First-principles data

crystal & symmetry & method & mass per unit volume [g/cc] & signed distance to the hull of all other phases (positive above) [meV/atom] & cohesive energy [eV per atom] & DOS(E$_F$) [per eV per atom] \\
\hline
BaRhSn & #129 & r2SCAN meta-GGA & 6.79 & 32 & 4.22 & 0.93 \\